crystal & symmetry & system & functional & remark & result \\
\hline
ordered Mg0.5Cd0.5S & - & (11-20) film, ~8 Å thick ({110} of the parent cubic lattice) & HSE06@PBE & - & electron affinity 3.59 eV \\
CaBiS2F & P4/nmm & - & r2SCAN+D3(BJ) & doubtful: the k-points may have missed a band edge, or a crossing of bands & calculated band gap 0.96 eV \\